Calculated properties

a mean-field microkinetic model on optB88-vdW//rev-vdW-DF2 (worse than guessing on published processes) run on thermal ALD of NiAl on Al/Ni-terminated NiAl(110) using sequential pulses of Ni(iPr-dad)2, Al(CH3)2Cl and H2, doses: 10 Pa for 2 s then 100 Pa for 10 s then 100 Pa for 10 s, with 5 s purges, iPr-dad: 1,4-diisopropyl-1,4-diazabutadiene (remark: this model missed its lab check; the model has no sink for the precursor's carbon, so any that stays limits growth; no growth of NiAl, with solid AlN favoured; that may be false, as this functional puts deposition too far uphill) finished: net Al loading per cycle at T = 100 °C = 0.00 atoms/nm², net Ni loading per cycle at T = 100 °C = 0.085 atoms/nm²
a mean-field microkinetic model on RPBE//rev-vdW-DF2 (worse than guessing on published processes) run on thermal ALD of CuAl2 on Al/Cu-terminated θ-CuAl2(101) from Cu(hfac)(cod), then AlH3(N(CH3)3), doses: 10 Pa for 2 s then 100 Pa for 10 s, with 5 s purges, cod: 1,5-cyclooctadiene, hfac: hexafluoroacetylacetonate (remark: this model missed its lab check; the precursor already loosens a ligand as it lands; the model has no sink for the precursor's carbon, so any that stays limits growth; some by-products' volatility is assumed; saturation is unsure, as dense layers rebuild the surface; the cycles deposit an excess of the co-reactant's metal, with solid Al2O3 favoured; the co-reactant alone keeps depositing its own metal) finished: net Al loading per cycle at T = 300 °C = 1800 atoms/nm², net Cu loading per cycle at T = 300 °C = 0.026 atoms/nm², net Al loading per cycle at T = 400 °C = 1600 atoms/nm², net Cu loading per cycle at T = 400 °C = 0.028 atoms/nm²
a mean-field microkinetic model on r2SCAN+rVV10//rev-vdW-DF2 (worse than guessing on published processes) run on thermal ALD of CuAl on Al/Cu-terminated η2-CuAl(001) (axes b < c < a) from Cu(P(CH3)3)(acac), then AlH(CH3)2, doses: 10 Pa for 2 s then 100 Pa for 10 s, with 5 s purges, acac: acetylacetonate (remark: this model missed its lab check; growth from the precursor alone may be false; the model has no sink for the precursor's carbon, so any that stays limits growth; saturation is unsure, as dense layers rebuild the surface; no growth of CuAl, with solid Al2O3 favoured; that may be false, as this functional puts deposition too far uphill; the co-reactant alone keeps depositing its own metal; not yet steady) finished: net Al loading per cycle at T = 100 °C = 0.21 atoms/nm², net Cu loading per cycle at T = 100 °C = 0.041 atoms/nm²